Computed values

With HSE06 at r²SCAN's lattice, we obtain for a substitutional C impurity at the As site paired with a substitutional C impurity at the As site (CAs–CAs) in cubic BAs (charge 0, Cs symmetry, local vibrational mode: the highest of 12 found about its light atoms, mainly a stretch of B-C) (remark: the structure may be metastable in r2SCAN; further local modes may be missing) a harmonic frequency calculated in the 64-atom host supercell with one k-point of 950 cm⁻¹.

Calculations on Ar_i at the 30° Shockley partial in Si (No. 227) (Burgers vector 1/6⟨112⟩, line along ⟨110⟩, glide plane (111), core structure: glide set, with its core atoms paired along the line, one defect per 15.4 Å of line) with DFT-r2SCAN (remark: this method missed its lab check) yield a dislocation binding energy for a Fermi level 0.14 eV above the valence band maximum, positive if attractive of 4.12 eV and a dislocation binding energy for a Fermi level 0.73 eV above the valence band maximum, positive if attractive of 4.19 eV.

Calculations on a surface Hf atom (bonded to 5 O and F, and to C of the adsorbate; 3.4 Å below the adsorbate-free surface's top heavy atom) beside intact adsorbed Ru(EtCp)2 on a-HfO2 with F coverage of 6.7 nm⁻² (θ = 0.84 nm⁻²) with PBEsol ΔSCF on r²SCAN+rVV10 geometries (remark: its lab check passed, but had no case like this; one small patch, and a learned potential made the glass; the surface is metastable, as it has a lower form; less sure, as electrons probably drifted into a level that the hole pulls down; less sure for a transition metal in a compound) yield an E_B(Hf 4f7/2) − E_B(substrate Hf 4f7/2) of 0.53 eV.

Calculations on zinc interstitial at the Sb-core 30-degree Shockley partial in AlSb (No. 216) (Burgers vector 1/6⟨112⟩, line along ⟨110⟩, glide plane (111), core structure: glide set, with its core atoms paired along the line, one defect per 17.5 Å of line) with DFT-r2SCAN yield a distance between zinc and its closest atom in the bulk, charge 0 of 2.69 Å, a Lowdin charge of Zn, bulk defect in charge state 0 of 0.83 e and a defect-induced volume change upon relaxation in the bulk, charge 0 of 11.1 Å^3.

Calculations on the band of the symmetric N-H stretch of NH2 bonded to Hf (2 modes per cell) at the reacting site after the step N-Hf(NH2)(NEtMe)2* + NH3 → N-Hf(NH2)2(NEtMe)* + HNEtMe (earlier: Hf(NEtMe)4 binds at N-H and loses NEtMe as HNEtMe, then NH3 replaces the grafted group's NEtMe with NH2, releasing HNEtMe) on β-Si3N4(0001) with 6.0 NH2 and 6.0 NH per nm² (1.5 nm² cell) with rev-vdW-DF2 (remark: not checked against measurements; the product may have lower forms) yield an IR intensity per cell with the field normal to the surface of 2.8 km/mol.

With LAK on r²SCAN geometries, we obtain for In2O3 (Ia-3) with B on 3.12% of the In sites (9.5×10²⁰ cm⁻³) (periodic array of neutral dopants, site beside 6 O, at the undoped r2SCAN lattice, site symmetry 1, no spin-orbit coupling) (remark: not checked against measurements; another form is close in energy, and other methods may prefer it) a VBM energy of the doped crystal relative to the pristine VBM, after alignment at the host cores of 0.016 eV, a spectral weight retained by the valence band edge of 78 %, a VBM weight on B of 0.0 %, a conduction-band shift ΔE_c relative to the undoped crystal, aligned at the host cores of 0.020 eV, a Bloch character retained by the conduction band edge of 94 % and a fraction of the conduction band edge state on boron of 0.3 %.

With binary-encounter-Bethe (BEB) theory on G0W0 levels//ωB97X-D3(BJ), we obtain for gaseous GaMeF2 (name: difluoro(methyl)gallium) (remark: not checked against measurements) an E(σ_max) for electron-impact ionization of 100 eV.

With r²SCAN on r²SCAN+rVV10 geometries, we obtain for the reaction Si-O + H2S → Si-SH + H-O of one molecule with one Si-O bond in organosilicate glass (SiCOH) with CH3/Si = 1 (Si22C22O33H66 model) (on average for 3 bonds taken as representative) (remark: the same calculation in r2SCAN+rVV10 missed its lab check on reaction energies; the glass is a bond-switching model) a ΔE_r with respect to the isolated gas molecule and the empty glass host (exothermic if < 0) of 1.17 eV.

Calculations on a Zr atom (bonded to 6 O at 2.07 to 2.29 Å; 2.1 Å from the defect's centre; 4.8 Å into the amorphous ZrO2 from the other interface) at an O vacancy (charge 0; 5.5 Å into the amorphous ZrO2 from the interface) in a stack of a-ZrO2/a-Al2O3 stack with DFT-HSE06 (remark: one small model of the interface) yield a ground-state intrinsic atomic orbital (IAO) charge on the zirconium atom of 1.29 e.

Calculations on the aqueous oxidation of the Si-Si bond of SiF3-SiH3 (a cluster model of silicon) by ClO⁻ (3 further explicit waters, etchant at 1 mol/L, multistep oxidation) with LC-ωPBE-D3(BJ)/SMD//B3LYP-D4 (remark: this method missed its lab check; only the oxidant's O transfer was searched, and its Cl transfer may be much faster) yield a Gibbs energy of activation at 25 °C taken as the largest increase from the reactants or any preceding minimum of 64.6 kJ mol⁻¹ and a base-10 logarithm of the per-bond Eyring rate in s⁻¹ at 25 °C and an etchant concentration of 1 mol L⁻¹ of 1.5.

With one-shot HSE06 on r²SCAN+rVV10 orbitals and geometries, we obtain for a free film of non-polar orthorhombic (Pbcn) Hf0.5Zr0.5O2 (water chemical potential of -1.0 eV referenced to the isolated H2O molecule at 0 K, from bulk and surface energies alone) (remark: the same calculation in r2SCAN+rVV10 missed its lab check; rough under about 2 nm) a thickness below which it is more stable than the monoclinic (P21/c) phase (at that phase's density) of 0.70 nm.

Calculations on a Ga atom (bonded to 4 O; 3.55 Å from the defect) at interstitial H (charge -1; as H on metal; nearest metals Ga at 1.7 Å, Zn at 1.7 Å, Ga at 3.0 Å, Ga at 3.1 Å and Ga at 3.2 Å) in amorphous Ga-Zn oxide (Ga:Zn = 5:1) with DFT-r2SCAN (remark: not checked against measurements; a learned potential made the glass; usually not the lowest form at this charge; includes a lasting rearrangement of the glass; without the cell's charged background, about 0.2 eV higher per unit of positive charge; with the core hole its sign may differ) yield an initial-state Ga 1s core-level shift (CLS) from the mean Ga binding energy in the defect-free film of -0.11 eV and a ΔE_B(Ga 1s, initial state) with respect to the same site in the defect-free cell of -0.11 eV.

With harmonic transition-state theory on RPBE//rev-vdW-DF2, we obtain for the reaction RuCl2(CO)3* + Al* → RuCl(CO)3* + AlCl* on Al-terminated RuAl(100) precovered with 14.9 Al per nm² (slab cell with a surface area of 1.61 nm²) (remark: the surface itself rearranges; it may split as it lands; the layer is metastable; no saddle was found on the path; may be too fast, as any rise to the separated fragments isn't counted) a log10 of the forward rate constant in s⁻¹ at 200 °C, per site at unit coverages of 9.3, a log10 of the forward rate constant in s⁻¹ at 300 °C, per site at unit coverages of 10.0 and a log10 of the forward rate constant in s⁻¹ at 400 °C, per site at unit coverages of 10.6.

With PBEsol ΔSCF on r²SCAN geometries, we obtain for a substitutional Sn impurity at the Zn site (SnZn) in zinc-blende ZnSe (No. 216) (charge +2, atom: Se with 3 Zn at 2.55 Å and 1 Sn at 2.56 Å, 2.6 Å from the defect) (remark: such values missed their lab check, which had only other elements) a binding-energy shift of the Se 3d photoemission peak from its position in the defect-free material of 1.14 eV.

Calculations on a Ga atom (neighbours O at 1.88, 1.89 and 1.93 Å; H at 1.53 Å; nearest metal Ga at 2.87 Å; 1.53 Å from the defect) at an O vacancy holding one H (charge -1; as H on metal; the missing O was bonded to 3 Ga; nearest metals Ga at 1.7 Å, Ga at 1.7 Å, Ga at 1.7 Å, Ga at 3.5 Å and Ga at 3.7 Å) in amorphous In-Ga-Zn oxide (In:Ga:Zn = 1:4:1) with LAK on r²SCAN geometries (remark: such values missed their lab check; a learned potential made the glass; metals trap two of the electrons, and in HSE06 such forms are almost never as stable as charge +1) yield a nuclear quadrupole coupling constant C_Q of ⁷¹Ga of -35.1 MHz and a quadrupolar asymmetry parameter η_Q of 0.26.

Calculations on Mg on Si's site next to Sc on Si's site in 4H-SiC (P63mc) (in its lowest form at each charge) with DFT-r2SCAN (remark: the spin is unsure; not checked against measurements) yield a charge-state +1 relaxation volume, Fermi level pinned to the valence band edge of 16.8 Å^3, a relaxation volume ΔV_rel of the +1 charge state, Fermi energy at the conduction band edge of 17.1 Å^3, a dE_f/dε_∥ ((001) biaxial strain, tension positive, charge state +1, E_F = E_VBM) of -533 meV/%, a strain sensitivity of the defect formation energy under [100] uniaxial tensile stress, signed minimum over orientations (q = +1, Fermi level at VBM) of -218 meV/% and a formation energy change per unit tensile strain under [100] uniaxial stress, highest value over orientations, q = +1, E_F at the valence band maximum of -211 meV/%.

With DFT-HSE06, we obtain for Se on O's site in monoclinic ZrO2 (P21/c) (on the O site with 3 Zr neighbours at a mean 2.09 Å, net spin 0 μB at charge +2 and 1 μB at charge +1, in a metastable form at charge +2) (remark: it has rearranged away from the named sites; one charge is never the lowest (negative U); the host also self-traps holes; such energies were too low in their lab check) a vertical emission energy for radiative capture of a hole by the defect in charge state +1 of 0.77 eV and a vertical photoionisation energy for hole release from charge state +2 of 4.67 eV.

With HSE06 on r²SCAN geometries, we obtain for an In atom (with a share of the trapped electrons; neighbours O at 2.11, 2.27 and 2.28 Å; nearest metal In at 2.94 Å; 2.64 Å from the defect) at an O vacancy holding one H (charge -1; as H on metal; the missing O was bonded to 2 In and 2 Zn; nearest metals Zn at 1.7 Å, In at 2.2 Å, Zn at 2.3 Å, In at 2.6 Å and Zn at 3.7 Å) in a-InGaZnO (In:Ga:Zn = 3:1:1) (remark: such values missed their lab check, which had only other elements; a learned potential made the glass; it may ionize in a larger cell; metals trap two of the electrons, and in HSE06 such forms are almost never as stable as charge +1; the sign means little, as η is near 1) a C_Q (e²qQ/h) of ¹¹⁵In of -258 MHz and a quadrupolar asymmetry parameter η_Q of 0.99.

Calculations on the homogeneous gas-phase protolytic reaction between Hf(CH3O)2(NH2)2 and NH3 producing Hf(CH3O)(NH2)3 and CH3OH with ωB97X-D3(BJ) yield a molar activation entropy from infinitely separated reactants along the singlet reaction path at 1 bar and 298 K of -171.4 J/(mol K) and a ΔZPE‡ (singlet, relative to separated reactants) of 0.8 kJ mol⁻¹.

Calculations on interstitial N atom in the vicinity of the SiO2/Si3N4 interface (3.1 Å from interface 1 on the a-Si3N4 side, q = +1: 1 N + 2 Si neighbours, q = -3: 3 Si neighbours) with TASK (remark: one site in one model; a metastable level in HSE06; the same calculation in HSE06 missed its lab check) yield a -1/-2 trap level above the valence band edge of amorphous Si3N4 of 2.45 eV and a -2/-3 trap level above the valence band edge of amorphous Si3N4 of 2.68 eV.

With r²SCAN+rVV10, we obtain for an isolated slab with 6 metal-atom layers built from bulk P42/nmc Hf0.5Zr0.5O2 in the (101) orientation (hkl in the 3.6 × 3.6 × 5.2 Å setting, alternating-plane Hf/Zr ordering, unpassivated, 2 Nd-substituted Hf sites and 1 O vacancy per 45 Å² cell, dopants in the first cation layer from the surface) (remark: not checked against measurements; the doped film is only metastable; the k-mesh can miss a band edge; 4f levels left out) an ionization energy of the surface near the dopants of 6.86 eV, an ionisation potential of the surface furthest from the dopants of 7.15 eV, an electron affinity χ on the dopant side of 2.48 eV, a χ (surface far from the dopants) of 2.77 eV and a calculated bandgap energy (counting any surface states) of 4.38 eV.

Calculations on a substitutional P impurity at the Ge site paired with a substitutional Y impurity at the Ge site (PGe–YGe) in alpha-quartz GeO2 (No. 152) (charge +1, spin 1/2, about C1 symmetry, nucleus: O with 1 Ge at 1.71 Å and 1 Y at 2.06 Å, 2.87 Å from the atom with the most spin) with DFT-HSE06 (remark: a lower, rearranged state exists) yield an isotropic ¹⁷O hyperfine constant A_iso of -9.58 MHz, an anisotropic ¹⁷O hyperfine coupling constant b (A∥ = a + 2b) of -7.62 MHz, a nuclear quadrupole coupling constant of ¹⁷O of -5.76 MHz, an electric field gradient asymmetry parameter of 0.19, a site spin magnetisation (Voronoi-cell integration) of 0.043 electrons and a s-orbital spin population in the atom's PAW sphere of 0.001 electrons.

Calculations on gaseous Te(NH2)(NEt2) (name: amido(diethylamido)tellurium) with ωB97M-V//ωB97X-D3(BJ) (remark: not checked against measurements; the ion is at best metastable) yield an AIE of 7.07 eV.

Calculations on an O vacancy defect (VO) in rhombohedral perovskite LaAlO3 (N↑ − N↓ equivalent to 1 μB at q = +1 and 0 μB at q = 0) with HISS (remark: such values missed their lab check) yield an emission bandwidth at 0 K for hole capture by a center of charge 0 of 0.57 eV.

With dielectric-dependent range-separated hybrid r²SCAN, we obtain for C on S's site beside C on S's site across the layer in free-standing monolayer 2H-MoS2 a highest stable charge state of 1 e and a q_min (stable charge states) of -2 e.

Calculations on interstitial Ru in rhombohedral BaTiO3 (R3m) with DFT-r2SCAN yield a ruthenium Bader net charge at a total defect charge of 0 of 0.49 e.

Calculations on the first-order saddle point on the gas-phase protolysis pathway from SiH2INH2 + NH3 to SiH2(NH2)2 + HI (S = 0 pathway, step 2 of 2) with ωB97X-D3(BJ) yield a length of the Si–I bond that is cleaved in the reaction of 3.98 Å, a Mayer bond order of the Si–I bond broken in the reaction of 0.03, a length of the H–N bond that is cleaved in the reaction of 1.57 Å, a Mayer bond order of the H–N bond broken in the reaction of 0.19, a separation of the silicon and nitrogen atoms between which the reaction forms a bond of 1.77 Å and a bond order (Mayer) of the Si–N bond formed on going from reactants to products of 0.99.

With ωB97M-V/SMD//B3LYP-D4, we obtain for Sn-O bond breaking by H2O2(aq), without O-O scission, in SnO2 modeled as a Sn(OH)F2-OSn(OH)3 cluster (1 M etchant, 3 more waters treated explicitly, bond from the metal to the incoming group forms first) (remark: this method missed its lab check; includes the metal's uptake of water; the metal may hold too few waters; forms with a further bridge, which can be much lower, were left out) an E_el(reactant complex) − E_el(separated reactants) of -199.7 kJ mol⁻¹, an electronic energy of the first transition state (Sn-O bond formation) relative to the separated reactants of -174.8 kJ mol⁻¹, an electronic energy change from separated reactants to the intermediate in which the metal has gained a ligand other than water and the bond is still intact of -203.2 kJ mol⁻¹ and an E_el(product complex) − E_el(separated reactants) of -178.1 kJ mol⁻¹.

With harmonic transition-state theory on rev-vdW-DF2, we obtain for the surface reaction SiH(CH3)3_ads → Si(CH3)3_ads + H_ads on Ir(111) with 7.8 × 10¹⁴ cm⁻² of preadsorbed Si (slab cell with a surface area of 1.03 nm²) (remark: this method missed its lab check on clean surfaces' barriers; may be too fast, as any rise to the separated fragments isn't counted) a log10(k_f/s⁻¹) at 200 °C of 9.2, a log10(k_f/s⁻¹) at 300 °C of 9.6, a log10(k_f/s⁻¹) at 400 °C of 9.9 and a log10 of the reactive sticking coefficient at 300 °C of -2.5.

Calculations on the reaction Rh(EtCp)(cod)* → Rh(cyclo[C(CHCH3)CHCHCHCH])(cod)* + H* on Rh(211) precovered with 7.9 NH per nm² (1.78 nm² cell, cod: 1,5-cyclooctadiene) with rev-vdW-DF2 (remark: this method missed its lab check on clean surfaces' barriers) yield an activation energy (E_a) relative to the adsorbed reactant state of 0.75 eV.

With PBEsol on r²SCAN geometries, we obtain for vacancy-mediated migration of Sc in NbB2 (No. 191) (substitutional on the Nb site, paired with V_Nb) (remark: the same calculation in r2SCAN missed its lab check) an activation energy for diffusion with a frozen-in vacancy concentration of 6.45 eV.

Calculations on the reaction InCl3(g) → InCl2* + Cl* (dissociative adsorption; the two halves go to neighbouring atoms of two dimers in one row) at whichever two nearby dimer atoms give the lowest path (bare Ge and bare Ge) on clean Ge(001)-2×1 (2.56 nm² cell) with r²SCAN+rVV10 (remark: a state with two lone dangling bonds may have a lower, spin-polarized form; other bonds change too) yield a zero-point energy correction to the reaction energy from the separated reactants to the product of 0.02 eV.